Calculated properties

Crystal	Symmetry	System	Theory	Remark	Surface energy [J/m²]
Pd2CoMn3 (10-13) surface	P-3m1, No. 164	-	r2SCAN	-	1.91
IrScTe (101) surface	Pnma, No. 62	-	r2SCAN+rVV10	-	0.92
Rh2Si (331) surface	Fm-3m, No. 225	-	r2SCAN	-	2.03
AgBaP3 (21-31) surface	R-3m, No. 166	-	LDA	perhaps lowered by a distortion	0.45
Sm3Si6N11	P4bm	(101) surface	r2SCAN	-	2.22
Cd2YNaTe2Se2 (01-12) surface	P-3m1, No. 164	-	r2SCAN+rVV10	-	0.45
La3SrKTe10 (001) surface	I4mm, No. 107	-	r2SCAN+rVV10	-	0.44
AuAgSb2Te2 (110) surface	Cc, No. 9	-	r2SCAN+rVV10	-	0.39
Cd2LaKTe2S2 (11-22) surface	P-3m1, No. 164	-	r2SCAN+rVV10	-	0.55
Cr2CdTe4 (100) surface	Fd-3m, No. 227	-	r2SCAN	may be polar	0.52
Ga2SbAs (110) surface	Pmn21, No. 31	-	r2SCAN+rVV10	-	0.86
C40 NbSi2	P6222	(21-30) surface	r2SCAN	-	2.25
Mo2Si (111) surface	I4/mcm, No. 140	-	r2SCAN	-	2.59
LiAgTe	F-43m	(110) surface	r2SCAN+rVV10	-	0.41
BeSiS3	P42/mnm	(201) surface	r2SCAN	perhaps lowered by a distortion	0.30
MnGeO4 (110) surface	Pmmm, No. 47	-	r2SCAN	-	1.32
Sc2B2O (0001) surface	R-3m, No. 166	-	r2SCAN	-	2.22
VTa2N5 (023) surface	Cmcm, No. 63	-	r2SCAN	-	0.96
wurtzite BeO (10-10) surface	-	-	r2SCAN+rVV10	-	1.79
In2CaS4 (112) surface	Cccm, No. 66	-	r2SCAN	-	0.32
GaLiGe2Si5As2 (0001) surface	P31m, No. 157	-	r2SCAN+rVV10	-	0.47
BeTiB (10-13) surface	P63/mmc, No. 194	-	r2SCAN	-	2.91
Fe2Se3S (001) surface	Pc, No. 7	spin-unpolarized	r2SCAN+rVV10	may be polar	1.41
Be9O6N2 (10-10) surface	P63/mmc, No. 194	-	r2SCAN	-	1.56
PbBa2 (331) surface	Fm-3m, No. 225	-	r2SCAN	-	0.41
Ag3Au3Nb2Te8	R3m	(01-12) surface	r2SCAN+rVV10	-	0.45
Ca2AuP	Fm-3m	(211) surface	r2SCAN	-	0.70
Al3Au9Sm2 (010) surface	C2/c, No. 15	-	r2SCAN	-	1.13
Al8Ag4CaSi (115) surface	P4mm, No. 99	-	r2SCAN	-	1.11
Ag2Se (211) surface	I4132, No. 214	-	r2SCAN	perhaps lowered by a distortion	0.40
Ti3Li2Sb3 (0001) surface	P63/mcm, No. 193	-	r2SCAN	-	0.49
Sn2AgSb3 (13-1) surface	Cc, No. 9	-	r2SCAN+rVV10	-	0.55